DFT results

PBEsol, at the ground state's structure predicts that K3YH6 (space group P2_1/c) has an estimated E_C − E_5d(Ce³⁺) of 0.88 eV.